Computed values

Compound; System; Theory; Remark; Result
amorphous SiO2 with 4.1 Si-CH3 per nm²; etch step (*O)2Si(CH3)2 + HF(g) → (*O)2SiF(CH3) + CH4(g) (HF replacing CH3), at the Si that starts bonded to O at 1.64, O at 1.65, C at 1.84 and C at 1.85 Å, whose 1.84 Å bond breaks, 1.45 nm² cell; transition-state theory on rev-vdW-DF2//r2SCAN+rVV10; "r2SCAN+rVV10 missed its lab check on barriers; may include the release of crowding strain; one patch of a glass that a learned potential made; one site of one small amorphous model"; "log10 of the rate of passage through the TS in s⁻¹ per free site from the gas-phase reactant at 1 Torr and 25 °C -20.1; log10 of the rate of passage through the TS in s⁻¹ per free site from the gas-phase reactant at 1 Torr and 250 °C -10.4; log10 of the rate of passage through the TS in s⁻¹ per free site from the gas-phase reactant at 1 Torr and 600 °C -5.2; log10 of the rate constant in s⁻¹ for reaction from the adsorbed state at 25 °C -16.7; log10 of the rate constant in s⁻¹ for reaction from the adsorbed state at 250 °C -4.6; log10 of the rate constant in s⁻¹ for reaction from the adsorbed state at 600 °C 1.8"
H-covered Si(110); "reaction GeH4(g) + H* → GeH3* + H2(g) (exchange with a surface group; the molecule's Ge atom gives one of its own H atoms to the leaving group, and takes the surface's) at a surface Si atom, 1.25 nm² cell"; transition-state theory on HSE06-D3(BJ)//r2SCAN+rVV10; not checked against measurements; "log rate (base 10, s⁻¹ per free site) with the gas at 1 Torr as the initial state, at 400 °C -9.2; log rate (base 10, s⁻¹ per free site) with the gas at 1 Torr as the initial state, at 600 °C -5.8; log rate (base 10, s⁻¹ per free site) with the gas at 1 Torr as the initial state, at 800 °C -3.6; log rate (base 10, s⁻¹ per free site) with the gas at 1 Torr as the initial state, at 1000 °C -2.1; log10 of the rate constant in s⁻¹ from the adsorbed state at 400 °C -1.9"